Simulation summary

hafnium molybdenum nitride (Hf<sub>3</sub>MoN<sub>4</sub>) [Pmn2<sub>1</sub>], +0.8% strain applied along the [001] axis by PBE -> electronic density of states near the Fermi level (within about 0.4 eV) 0.385 states/eV per atom
ruthenium iridium oxide (RuIrO<sub>4</sub>) [P-42<sub>1</sub>m] by BLYP -> electronic density of states near the Fermi level (within about 0.4 eV) 0.484 states/eV per atom
Mn-Zn compound MnZn<sub>3</sub> [P4/mmm] by PBE -> electronic density of states near the Fermi level (within about 0.4 eV) 0.434 states/eV per atom, maximum site-projected spin moment 2.949 μ_B; vs measured: MnZn3 (α): ordered moment 2.5 μB (for Mn, neutron diffraction)
Cu-Ni compound Cu<sub>11</sub>Ni [P-6m2] by r²SCAN (remark: doubtful) -> electronic density of states near the Fermi level (within about 0.4 eV) 0.405 states/eV per atom
Li2Ni3NbO8 [P63mc] by PBE (remark: doubtful: the average over energy may be far from the value at the Fermi level itself, and can even change the other way) -> electronic density of states near the Fermi level (within about 0.4 eV) 0.383 states/eV per atom, spin polarization P close to the Fermi level 87.26 %
PdNi7Ge4Si4 [Pm] by PBEsol -> electronic density of states near the Fermi level (within about 0.4 eV) 0.294 states/eV per atom
NbWMo2Se8 [Pmm2], +3% biaxial strain in the (010) plane by GFN1-xTB (tight binding) -> electronic density of states near the Fermi level (within about 0.4 eV) 0.334 states/eV per atom, ΔE vs. the undeformed cell 16.25 meV per atom, mean in-plane normal stress in the tension-positive convention 4.193 GPa
titanium zirconium nitride (Ti<sub>5</sub>ZrN<sub>6</sub>) [P-3m1] by PBE -> electronic density of states near the Fermi level (within about 0.4 eV) 0.422 states/eV per atom
Ag<sub>3</sub>AsO<sub>4</sub> (silver orthoarsenate) [P-43n] by r²SCAN -> electronic density of states near the Fermi level (within about 0.4 eV) 0.249 states/eV per atom
tantalum niobium vanadium nitride (TaNb<sub>3</sub>V<sub>2</sub>N<sub>6</sub>) [P3m1], biaxially strained by +1.5% in the (0001) plane, cell otherwise fixed by r²SCAN -> electronic density of states near the Fermi level (within about 0.4 eV) 0.160 states/eV per atom, ΔE vs. the undeformed cell 10.81 meV per atom, mean in-plane normal stress in the tension-positive convention 11.42 GPa
Si3C [P3m1], at 1.5 GPa by PBE -> electronic density of states near the Fermi level (within about 0.4 eV) 0.238 states/eV per atom
WIn<sub>8</sub>SSe<sub>6</sub> [P3m1] by LDA -> electronic density of states near the Fermi level (within about 0.4 eV) 0.272 states/eV per atom
rhenium molybdenum oxide (Re<sub>3</sub>MoO<sub>12</sub>) [P4/mmm] by RPBE -> electronic density of states near the Fermi level (within about 0.4 eV) 0.190 states/eV per atom
thorium indium hydride (Th<sub>2</sub>InH<sub>4</sub>) [I4/mcm], using the Th<sub>2</sub>AlH<sub>4</sub> cell parameters by PBEsol -> electronic density of states near the Fermi level (within about 0.4 eV) 0.275 states/eV per atom, arithmetic mean of the Voigt and Reuss shear moduli 71.90 GPa, Hill Young's modulus E<sub>H</sub> 180.5 GPa, second-order elastic constant C<sub>11</sub> 210.9 GPa, second-order elastic constant C<sub>12</sub> 80.93 GPa, second-order elastic constant C<sub>13</sub> 71.41 GPa
barium strontium cobalt oxide (Ba<sub>3</sub>SrCo<sub>4</sub>O<sub>12</sub>) [Pm], antiferromagnetic order between adjacent (001) planes by PBEsol -> electronic density of states near the Fermi level (within about 0.4 eV) 0.444 states/eV per atom, maximum site-projected spin moment 0.755 μ_B, energy relative to the ferromagnetically initialized state -2.19 meV per Co atom
Ni-Al-Ga compound Ni<sub>7</sub>Al<sub>2</sub>Ga<sub>2</sub> [P-6m2], using the Ni<sub>7</sub>Al<sub>2</sub>Si<sub>2</sub> cell parameters by PBE -> electronic density of states near the Fermi level (within about 0.4 eV) 0.584 states/eV per atom
tungsten molybdenum vanadium sulfide (WMo<sub>2</sub>VS<sub>8</sub>) [Imm2], biaxially strained by -3.6% in the (010) plane, cell otherwise fixed by rev-vdW-DF2 -> electronic density of states near the Fermi level (within about 0.4 eV) 0.293 states/eV per atom, ΔE vs. the undeformed cell 42.37 meV per atom, mean in-plane normal stress in the tension-positive convention -11.38 GPa
delta-molybdenum mononitride [P6<sub>3</sub>mc] by PBE -> electronic density of states near the Fermi level (within about 0.4 eV) 0.407 states/eV per atom
PtW<sub>3</sub>S<sub>2</sub>Se<sub>6</sub> [P3m1], +2.25% [1-100]/[0001] shear strain by PBE+D3(BJ) -> electronic density of states near the Fermi level (within about 0.4 eV) 0.232 states/eV per atom, ΔE vs. the undeformed cell 0.620 meV per atom, τ<sub>shear</sub> 0.451 GPa
calcium hafnium aluminum antimonide (CaHfAl<sub>5</sub>Sb<sub>5</sub>) [Cm], (010) biaxial strain, ε = +0.5% by PBEsol -> electronic density of states near the Fermi level (within about 0.4 eV) 0.431 states/eV per atom, ΔE vs. the undeformed cell 0.185 meV per atom, mean in-plane normal stress in the tension-positive convention 0.364 GPa
titanium vanadium nitride (Ti<sub>4</sub>V<sub>3</sub>N<sub>7</sub>) [C2/m] by r²SCAN -> electronic density of states near the Fermi level (within about 0.4 eV) 0.452 states/eV per atom
WVC2 [P3m1], on the lattice of WSiC2 by MS2 -> electronic density of states near the Fermi level (within about 0.4 eV) 0.458 states/eV per atom
WSe<sub>3</sub> (tungsten triselenide) [P6/mmm] by WC -> electronic density of states near the Fermi level (within about 0.4 eV) 0.751 states/eV per atom
Ru-Rh compound Ru<sub>5</sub>Rh [P-3m1], (0001) biaxial strain, ε = -2.4% by PBEsol -> electronic density of states near the Fermi level (within about 0.4 eV) 0.908 states/eV per atom